Computed values

Within optB88-vdW//rev-vdW-DF2, H<sub>2</sub>_ads → 2 H_ads on Rh(111) (CO precoverage = 9.9 nm⁻²) (slab area 1.01 × 10⁻¹⁴ cm² per cell) (remark: the same calculation in rev-vdW-DF2 missed its lab check on clean surfaces' barriers) is found to have a forward activation barrier from the adsorbed reactant of 0.11 eV, a reverse barrier referenced to the products adsorbed separately of 0.60 eV, a transition-state energy relative to the gas-phase reactant of 0.03 eV and a transition-state energy relative to that on the clean surface, both referenced to the gas phase of 0.38 eV.

the elementary step cyclo[C(CH(CH<sub>2</sub>)(CH<sub>3</sub>))CHCHC(CH<sub>3</sub>)CHCH]* -> cyclo[C(C(CH<sub>2</sub>)(CH<sub>3</sub>))CHCHC(CH<sub>3</sub>)CHCH]* + H* on the Ru(10-15) surface was studied in rev-vdW-DF2 (remark: this method missed its lab check), where its forward activation barrier from the adsorbed reactant equals 0.33 eV.

Within RPBE//rev-vdW-DF2, dissociation of adsorbed COH into CO* and H* on Si-terminated t-MoSi<sub>2</sub>(112) (tetragonal) is found to have a forward activation barrier from the adsorbed reactant of 0.88 eV.

the transfer of SiCl<sub>3</sub> from adsorbed cyclo[C(CH<sub>2</sub>CH<sub>3</sub>)(SiCl<sub>3</sub>)CHCHCHCH] to the (Ni,Si)-terminated (111) face of NiSi to leave an adsorbed EtCp ligand was studied in RPBE//rev-vdW-DF2 (remark: a lower path, on which other bonds change too, may exist), where its forward activation barrier from the adsorbed reactant equals 1.57 eV and its transition-state energy relative to the gas-phase reactant equals 1.50 eV.

the reaction CH3CH2CH2* → CH3CHCH2* + H* on Co(0001) was studied in optB88-vdW//rev-vdW-DF2 (remark: the same calculation in rev-vdW-DF2 missed its lab check), where its forward activation barrier from the adsorbed reactant equals 0.20 eV.

breakdown of Ir(CO)<sub>2</sub> already adsorbed on Al/Ir-terminated IrAl(110) into Ir(CO)* and CO* was studied in rev-vdW-DF2 (remark: this method missed its lab check; an earlier saddle may be higher), where its forward activation barrier from the adsorbed reactant equals 0.57 eV.

Within rev-vdW-DF2, the formation of cyclo[C(CHCH<sub>2</sub>)CCHCHCH]* and H* from cyclo[C(CHCH<sub>2</sub>)CHCHCHCH]* on the Si termination of IrSi(011) (lattice constants b < a < c) (remark: this method missed its lab check) is found to have a forward activation barrier from the adsorbed reactant of 1.19 eV.

the reaction CoCp(CO)2* → Co(cyclo[CCHCHCHCH])(CO)2* + H* on Si-terminated CoSi2(111) precovered with 16.1 Si per nm² (1.49 nm² cell) was studied in r²SCAN+rVV10//rev-vdW-DF2 (remark: the same calculation in rev-vdW-DF2 missed its lab check on clean surfaces' barriers; the barrier may be too high, as the path starts above the reactants' lowest state; the barrier may be too low, as DFT didn't follow the whole path), where its forward activation barrier from the adsorbed reactant equals 1.03 eV and its transition-state energy relative to the gas-phase reactant equals -0.08 eV.

the reaction Ti(N(CH3)2)(NH3)(Cp)* → Ti(HN(CH3)2)(NH2)(Cp)* on N/Ti-terminated TiN(100) was studied in rev-vdW-DF2 (remark: this method missed its lab check; further bonds break past the saddle), where its forward activation barrier from the adsorbed reactant equals 1.03 eV.

Within rev-vdW-DF2, the surface reaction CHOH_ads → CH_ads + OH_ads over Mo(111) (remark: this method missed its lab check) is found to have a forward activation barrier from the adsorbed reactant of 0.25 eV.

Within r²SCAN+rVV10//rev-vdW-DF2, the reaction AlI* → Al* + I* on Al-terminated γ-TiAl(110) (remark: the same calculation in rev-vdW-DF2 missed its lab check; the energy of spin polarization is rev-vdW-DF2's; the slab's lower magnetic state isn't used) is found to have a forward activation barrier from the adsorbed reactant of 0.95 eV and a transition-state energy relative to the gas-phase reactant of -2.00 eV.

Within optB88-vdW//rev-vdW-DF2, CH<sub>2</sub>C(C)CH* → CH<sub>2</sub>CC* + CH* on the N-terminated ε-TaN(10-11) surface (remark: the same calculation in rev-vdW-DF2 missed its lab check) is found to have a forward activation barrier from the adsorbed reactant of 1.47 eV.